{"compound": "Cs8AmO6", "space_group": "R-3, rhombohedral", "method": "r2SCAN+rVV10", "electron effective mass [electron masses]": 0.66}
{"compound": "Y3Ni2Al7", "space_group": "R-3m", "method": "r2SCAN meta-GGA", "field gradient Vzz (Ni) [×10²¹ V/m²]": 1.04, "field gradient's asymmetry (Ni)": 0.00, "quadrupole coupling size (Ni) [MHz]": 4.08, "highest NQR line (Ni) [MHz]": 2.04}
{"compound": "HfZn2Ga", "space_group": "P4/mmm, tetragonal", "method": "r2SCAN meta-GGA", "formation energy [eV per atom]": -0.39}
{"compound": "Ba2Pd3Al9", "space_group": "C2/c, monoclinic", "method": "r2SCAN meta-GGA", "volume [Å³ per atom]": 19.1}
{"compound": "ClO2", "space_group": "Pbca", "method": "r2SCAN+rVV10", "formation energy [eV per atom]": 0.08}
{"compound": "La3Ag7Si4", "space_group": "C2/m, monoclinic", "method": "r2SCAN meta-GGA", "states at the Fermi level [per eV per atom]": 0.31}
{"compound": "Pd4AuBi", "space_group": "C2/m", "method": "r2SCAN meta-GGA", "states at the Fermi level [per eV per atom]": 0.41}
{"compound": "AuSe2", "space_group": "Pma2", "method": "r2SCAN meta-GGA", "formation energy [eV per atom]": -0.05}
{"compound": "Tl2HgSnBr4", "space_group": "C2/m, monoclinic", "method": "r2SCAN+rVV10", "electron density of states mass [m_e]": 0.54, "effective density of conduction states at 300 K [per cm³]": 9.9e+18, "distance to the next conduction band [eV]": 1.14, "hole mass [m_e]": 0.80, "hole density of states mass [m_e]": 2.2, "effective density of valence states at 300 K [per cm³]": 8.3e+19}
{"compound": "Ni4RhPt", "space_group": "P4/mmm", "method": "r2SCAN meta-GGA", "plasma frequency [eV]": 6.68, "rms Fermi velocity [×10⁵ m/s]": 4.20, "resistivity times mean free path [×10⁻¹⁶ Ω m²]": 5.75, "lowest plasma frequency [eV]": 5.87, "highest plasma frequency [eV]": 7.05, "resistivity times mean free path along best axis [×10⁻¹⁶ Ω m²]": 5.00}
{"compound": "Mg2Co3MnS8", "space_group": "R-3m, rhombohedral", "method": "HSE06 hybrid DFT", "theoretical band gap [eV]": 0.00}
{"compound": "Mg2HfZn9", "space_group": "R-3m, rhombohedral", "method": "r2SCAN meta-GGA", "mean interband ε2 from 800 to 2500 nm": 46}